Compound & Functional & Magnetic moment [Bohr magnetons per atom] \\
\hline
double perovskite lanthanum zinc titanate & r²SCAN & 0.00 \\